PBEsol gives a neutral Cu antisite on the Pd site (Cu_Pd) (next to 3 Cu, 5 In and 3 Ni) in In2CuNiPd (space group P3m1, no. 156) (30-atom host supercell, chemical potentials taken from the elemental phases) a defect formation energy of 0.71 eV.
PBEsol predicts that a neutral Al antisite on the Mg site (Al_Mg) (14-fold site) in AlSc4Mg3 (space group P4/mmm, no. 123) (32-atom host supercell, chemical potentials taken from the elemental phases) has a defect formation energy of -0.99 eV.
SCAN+rVV10 predicts that a neutral As antisite on the Ga site (As_Ga) (site 5 of 5) in Al3Ga5N6As2 (space group P3m1, no. 156) (48-atom host supercell, chemical potentials taken from the elemental phases) (remark: doubtful: it includes the strain energy of another functional's geometry) has a defect formation energy of 2.77 eV.
rVV10 predicts that a neutral native Te interstitial (Te_i) in PtZrSe2Te2 (space group P-3m1, no. 164) (24-atom host supercell, chemical potentials taken from the elemental phases) has a defect formation energy of 2.63 eV.
SevenNet-0 (machine-learned potential) gives the neutral Se vacancy (V_Se) (4-fold site) in Cr3Se8 (space group R-3, no. 148) (33-atom simulation cell, Se-rich chemical potentials) a defect formation energy of 2.01 eV.
r2SCAN predicts that the neutral Pd vacancy (V_Pd) (site 1 of 4) in Pd9Mg2Ca (space group P4/mmm, no. 123) (24-atom host supercell, chemical potentials taken from the elemental phases) has a defect formation energy of 0.99 eV.
r²SCAN+SOC predicts that a neutral Mg vacancy in MgZr3Rh4 (space group R-3m) (32-atom cell, from the pure elements) (remark: doubtful: it includes the strain energy of another functional's geometry) has a defect formation energy of 1.95 eV.
LDA gives a neutral Ar interstitial in InGa3Al2N6 (space group P3m1) (36-atom cell, from the pure elements) (remark: doubtful: it includes the strain energy of another functional's geometry) a defect formation energy of 6.35 eV.
r2SCAN gives a neutral I vacancy in KMnSbI6 (space group P312) (27-atom cell, from the pure elements) (remark: doubtful: it includes the strain energy of another functional's geometry) a defect formation energy of 1.96 eV.
PBEsol predicts that the neutral N vacancy (V_N) (next to 2 Al, 2 In and 2 Sc) in AlIn2Sc4N7 (space group C2/m, no. 12) (42-atom host supercell, chemical potentials taken from the elemental phases) has a defect formation energy of 2.36 eV.
PET-OMat-S (machine-learned potential) predicts that the neutral vanadium vacancy (Vac_V) in Mo5VTi2 (space group I4/mmm, no. 139) (32-atom host supercell, chemical potentials taken from the elemental phases) has a defect formation energy of 3.66 eV.
optB88-vdW predicts that the neutral O vacancy (V_O) (site 2 of 8) in Zn3Cd3Mg2O8 (space group Pm, no. 6) (32-atom host supercell, chemical potentials taken from the elemental phases) (remark: doubtful: it includes the strain energy of another functional's geometry) has a defect formation energy of 3.52 eV.
r²SCAN+SOC predicts that a neutral C vacancy (site 1 of 2) in Hf8C3N3 (space group P-1) (28-atom cell, from the pure elements) (remark: doubtful: it includes the strain energy of another functional's geometry) has a defect formation energy of 1.96 eV.
PET-OMat-S (machine-learned potential) gives a neutral Ac vacancy in NaAcFeH6 (space group P3m1) (54-atom cell, from the pure elements) a defect formation energy of 4.38 eV.
r2SCAN predicts that a neutral native Sn interstitial (Sn_i) in SnCuBa (space group P63/mmc, no. 194) (24-atom host supercell, chemical potentials taken from the elemental phases) (remark: doubtful: a label or description may not fit the structure that was computed) has a defect formation energy of -0.40 eV.
PET-OMat-S+D3(BJ) (machine-learned potential) predicts that the neutral As vacancy (V_As) (site 3 of 7) in Ga2In5As7 (space group R3m, no. 160) (42-atom host supercell, chemical potentials taken from the elemental phases) has a defect formation energy of 2.04 eV.
r2SCAN predicts that a neutral Au vacancy in Au4In5Sn3 (space group Fmm2) (24-atom cell, from the pure elements) has a defect formation energy of 1.07 eV.
PBEsol predicts that the neutral Au vacancy (V_Au) in GaZnAuTi (space group Pmmm, no. 47) (32-atom host supercell, chemical potentials taken from the elemental phases) has a defect formation energy of 1.88 eV.
LDA gives a neutral Al-on-Co antisite (6-fold site) in Co2Al5 (space group P63/mmc) (28-atom cell, Co-rich) (remark: doubtful: it includes the strain energy of another functional's geometry) a defect formation energy of 4.54 eV.
HSE06 predicts that a neutral Cu interstitial (Cu_i) in Al6GaP7 (space group R3, no. 146) (28-atom host supercell, chemical potentials taken from the elemental phases) (remark: doubtful: it includes the strain energy of another functional's geometry) has a defect formation energy of 2.13 eV.
r2SCAN gives a neutral Te-on-Ge antisite (site 1 of 3) in SnGeTe2 (space group C2) (36-atom cell, from the pure elements) (remark: doubtful) a defect formation energy of 0.74 eV.
r2SCAN predicts that a neutral Ge interstitial in GeAl2O4 (space group Ama2) (42-atom cell, from the pure elements) has a defect formation energy of 4.22 eV.
PET-OMat-S (machine-learned potential) gives the neutral Zr vacancy (V_Zr) (next to 12 Co and 4 Zr) in ZnCo8Zr3 (space group Cm, no. 8) (36-atom host supercell, chemical potentials taken from the elemental phases) a defect formation energy of 2.42 eV.
r²SCAN+SOC predicts that a neutral W vacancy (site 1 of 2) in Zr3W3N4 (space group C2) (30-atom cell, from the pure elements) (remark: doubtful: it includes the strain energy of another functional's geometry) has a defect formation energy of 0.45 eV.
HSE06 gives a neutral Cu antisite on the Ga site (Cu_Ga) in Ga2Cu5Au (space group I4/mmm, no. 139) (32-atom host supercell, chemical potentials taken from the elemental phases) (remark: doubtful: it includes the strain energy of another functional's geometry) a defect formation energy of 0.23 eV.
rev-vdW-DF2 gives the neutral Yb vacancy (V_Yb) in Pt2YbB (space group P6222, no. 180) (36-atom host supercell, chemical potentials taken from the elemental phases) (remark: doubtful: it includes the strain energy of another functional's geometry) a defect formation energy of 4.67 eV.
PET-OMAD-S (machine-learned potential) gives a neutral Au antisite on the Zr site (Au_Zr) (11-fold site) in Bi2AuZr6 (space group P31m, no. 157) (27-atom host supercell, chemical potentials taken from the elemental phases) a defect formation energy of 1.13 eV.
r²SCAN+D3(BJ)-ATM gives a neutral Pt-on-Rh antisite in Ta5RhPt4 (space group P4/mmm) (40-atom cell, from the pure elements) a defect formation energy of -0.53 eV.
LDA gives a neutral Ti vacancy in Ti2VO6 (space group P42/mnm) (36-atom cell, from the pure elements) (remark: doubtful: it includes the strain energy of another functional's geometry) a defect formation energy of 7.43 eV.
PBEsol predicts that the neutral In vacancy (V_In) (next to 6 In) in In4PdCa (space group P21/m, no. 11) (24-atom host supercell, chemical potentials taken from the elemental phases) has a defect formation energy of 1.07 eV.
r²SCAN+SOC gives a neutral native Sr interstitial (Sr_i) in Ga5InSr5 (space group P-6m2, no. 187) (33-atom host supercell, chemical potentials taken from the elemental phases) (remark: doubtful: it includes the strain energy of another functional's geometry) a defect formation energy of 2.76 eV.
r2SCAN gives a neutral Si antisite on the Ir site (Si_Ir) in IrSrSi (space group P4/nmm, no. 129) (24-atom host supercell, chemical potentials taken from the elemental phases) a defect formation energy of 2.67 eV.